Simulation summary

Within DFT (r2SCAN), Ca2PbO4 (Pbam) is found to have a frequency of the most intense IR-active phonon of 311 cm⁻¹, an IIR of the strongest band of 1639 km/mol, an infrared intensity sum of 4604 km/mol and a max. polar LO freq. of 580 cm⁻¹.
Within DFT (r2SCAN), RbCa(CO3)F (P-62m, no. 189) is found to have a frequency of the most intense IR-active phonon of 1441 cm⁻¹, an IIR of the strongest band of 2428 km/mol, an infrared intensity sum of 3775 km/mol and a max. polar LO freq. of 1535 cm⁻¹.
sodalite-type Mg4P6N12S was studied in DFT (r2SCAN), where its frequency of the most intense IR-active phonon equals 1035 cm⁻¹, its IIR of the strongest band equals 14046 km/mol, its infrared intensity sum equals 28044 km/mol and its max. polar LO freq. equals 1175 cm⁻¹.
Within r2SCAN+rVV10 and r2SCAN, Ba2Zr6BCl17 (I4/m, no. 87) is found to have a frequency of the most intense IR-active phonon of 286 cm⁻¹, an IIR of the strongest band of 732 km/mol, an infrared intensity sum of 3748 km/mol and a max. polar LO freq. of 663 cm⁻¹.
titanite-type CaSi2O5 (C2/c) was studied in DFT (r2SCAN), where its frequency of the most intense IR-active phonon equals 856 cm⁻¹, its IIR of the strongest band equals 1211 km/mol, its infrared intensity sum equals 6965 km/mol and its max. polar LO freq. equals 1053 cm⁻¹.
Ni2Te3O8 (C2/c, no. 15) was studied in r2SCAN+U and PBEsol+U, where its frequency of the most intense IR-active phonon equals 494 cm⁻¹, its IIR of the strongest band equals 1275 km/mol, its infrared intensity sum equals 9429 km/mol and its max. polar LO freq. equals 758 cm⁻¹.
HoAlO3 (Pnma, no. 62) was studied in DFT (r2SCAN), where its frequency of the most intense IR-active phonon equals 448 cm⁻¹, its IIR of the strongest band equals 701 km/mol, its infrared intensity sum equals 4079 km/mol and its max. polar LO freq. equals 763 cm⁻¹.
K2MoO2S2 (C2/c, no. 15) was studied in r2SCAN+rVV10 and r2SCAN, where its frequency of the most intense IR-active phonon equals 850 cm⁻¹, its IIR of the strongest band equals 628 km/mol, its infrared intensity sum equals 2167 km/mol and its max. polar LO freq. equals 909 cm⁻¹.
PrBi2O4Cl (P4/mmm, no. 123) was studied in DFT (r2SCAN), where its frequency of the most intense IR-active phonon equals 269 cm⁻¹, its IIR of the strongest band equals 4724 km/mol, its infrared intensity sum equals 7213 km/mol and its max. polar LO freq. equals 527 cm⁻¹.
Within DFT (r2SCAN), La2ReO5 (I4/m) is found to have a frequency of the most intense IR-active phonon of 279 cm⁻¹, an IIR of the strongest band of 2682 km/mol, an infrared intensity sum of 7808 km/mol and a max. polar LO freq. of 693 cm⁻¹.
Within DFT (r2SCAN), MgAs2O6 (P-31m, no. 162) is found to have a frequency of the most intense IR-active phonon of 552 cm⁻¹, an IIR of the strongest band of 2512 km/mol, an infrared intensity sum of 6066 km/mol and a max. polar LO freq. of 793 cm⁻¹.
Within DFT (r2SCAN), LiSrN (P42/mmc, no. 131) is found to have a frequency of the most intense IR-active phonon of 259 cm⁻¹, an IIR of the strongest band of 472 km/mol, an infrared intensity sum of 2107 km/mol and a max. polar LO freq. of 647 cm⁻¹.
Within DFT (r2SCAN), CuAu-ordered CuAlS2 is found to have a frequency of the most intense IR-active phonon of 420 cm⁻¹, an IIR of the strongest band of 790 km/mol, an infrared intensity sum of 1321 km/mol and a max. polar LO freq. of 503 cm⁻¹.
SrCaB5O9Cl·H2O (P1, no. 1) was studied in DFT (r2SCAN), where its frequency of the most intense IR-active phonon equals 976 cm⁻¹, its IIR of the strongest band equals 2369 km/mol, its infrared intensity sum equals 17132 km/mol and its max. polar LO freq. equals 3503 cm⁻¹.
Within DFT (r2SCAN), TiFeRhAl (F-43m, no. 216) is found to have a frequency of the most intense IR-active phonon of 273 cm⁻¹, an IIR of the strongest band of 3557 km/mol, an infrared intensity sum of 4351 km/mol and a max. polar LO freq. of 359 cm⁻¹.
Within r2SCAN+U and HSE06, MnAsO4·H2O (C2/c) is found to have a frequency of the most intense IR-active phonon of 3265 cm⁻¹, an IIR of the strongest band of 2940 km/mol, an infrared intensity sum of 9545 km/mol and a max. polar LO freq. of 3332 cm⁻¹.
Mg(ClO4)2 (P21/c, no. 14) was studied in DFT (r2SCAN), where its frequency of the most intense IR-active phonon equals 1053 cm⁻¹, its IIR of the strongest band equals 1336 km/mol, its infrared intensity sum equals 5478 km/mol and its max. polar LO freq. equals 1291 cm⁻¹.
Ba3YPtRuO9 (C2/m, no. 12) was studied in r2SCAN and HSE06, where its frequency of the most intense IR-active phonon equals 657 cm⁻¹, its IIR of the strongest band equals 2190 km/mol, its infrared intensity sum equals 14313 km/mol and its max. polar LO freq. equals 768 cm⁻¹.
MgZn2S3 (Cmc21) was studied in DFT (r2SCAN), where its frequency of the most intense IR-active phonon equals 280 cm⁻¹, its IIR of the strongest band equals 403 km/mol, its infrared intensity sum equals 1861 km/mol and its max. polar LO freq. equals 393 cm⁻¹.
Within DFT (r2SCAN), CaLaAl3O7 (Cmm2) is found to have a frequency of the most intense IR-active phonon of 777 cm⁻¹, an IIR of the strongest band of 1193 km/mol, an infrared intensity sum of 8051 km/mol and a max. polar LO freq. of 947 cm⁻¹.
Sr3Bi2Te2S4 (R-3m, no. 166) was studied in r2SCAN+rVV10 and r2SCAN, where its frequency of the most intense IR-active phonon equals 179 cm⁻¹, its IIR of the strongest band equals 1573 km/mol, its infrared intensity sum equals 5294 km/mol and its max. polar LO freq. equals 287 cm⁻¹.
BaAg2SnTeS3 (P1, no. 1) was studied in r2SCAN+rVV10 and r2SCAN, where its frequency of the most intense IR-active phonon equals 347 cm⁻¹, its IIR of the strongest band equals 314 km/mol, its infrared intensity sum equals 1895 km/mol and its max. polar LO freq. equals 364 cm⁻¹.
Measurements on BP (sphalerite, F-43m) find a zone-centre LO phonon of 831 cm⁻¹. BP (R-3m, no. 166) was studied in DFT (r2SCAN), where its frequency of the most intense IR-active phonon equals 634 cm⁻¹, its IIR of the strongest band equals 109 km/mol, its infrared intensity sum equals 135 km/mol and its max. polar LO freq. equals 767 cm⁻¹.
Within r2SCAN and HSE06, LiYbF4 (I41/a) is found to have a frequency of the most intense IR-active phonon of 448 cm⁻¹, an IIR of the strongest band of 560 km/mol, an infrared intensity sum of 1639 km/mol and a max. polar LO freq. of 583 cm⁻¹.
Ba2LaFeO6 (Fm-3m, no. 225) was studied in r2SCAN+U and HSE06, where its frequency of the most intense IR-active phonon equals 496 cm⁻¹, its IIR of the strongest band equals 7145 km/mol, its infrared intensity sum equals 12973 km/mol and its max. polar LO freq. equals 663 cm⁻¹.
Y3CuGeSe7 (P63) was studied in DFT (r2SCAN), where its frequency of the most intense IR-active phonon equals 172 cm⁻¹, its IIR of the strongest band equals 1371 km/mol, its infrared intensity sum equals 3237 km/mol and its max. polar LO freq. equals 303 cm⁻¹.
Within PBEsol+U, WMoO4 (Cmmm, no. 65) is found to have a frequency of the most intense IR-active phonon of 549 cm⁻¹, an IIR of the strongest band of 2609 km/mol, an infrared intensity sum of 7416 km/mol and a max. polar LO freq. of 725 cm⁻¹.
B2S3 (P21/c, no. 14) was studied in r2SCAN+rVV10 and r2SCAN, where its frequency of the most intense IR-active phonon equals 771 cm⁻¹, its IIR of the strongest band equals 762 km/mol, its infrared intensity sum equals 2621 km/mol and its max. polar LO freq. equals 1045 cm⁻¹.
Ca4Al3CrSiBO14 (P1, no. 1) was studied in r2SCAN+U and HSE06, where its frequency of the most intense IR-active phonon equals 732 cm⁻¹, its IIR of the strongest band equals 1399 km/mol, its infrared intensity sum equals 17097 km/mol and its max. polar LO freq. equals 1109 cm⁻¹.
Within r2SCAN+rVV10 and HSE06, AgVP2Se6 (P1, no. 1) is found to have a frequency of the most intense IR-active phonon of 440 cm⁻¹, an IIR of the strongest band of 389 km/mol, an infrared intensity sum of 1512 km/mol and a max. polar LO freq. of 498 cm⁻¹.
LiGdSe2 (R-3m, no. 166) was studied in r2SCAN and PBEsol, where its frequency of the most intense IR-active phonon equals 144 cm⁻¹, its IIR of the strongest band equals 927 km/mol, its infrared intensity sum equals 1619 km/mol and its max. polar LO freq. equals 297 cm⁻¹.
schafarzikite-type ZnSb2O4 was studied in DFT (r2SCAN), where its frequency of the most intense IR-active phonon equals 572 cm⁻¹, its IIR of the strongest band equals 1431 km/mol, its infrared intensity sum equals 4982 km/mol and its max. polar LO freq. equals 717 cm⁻¹.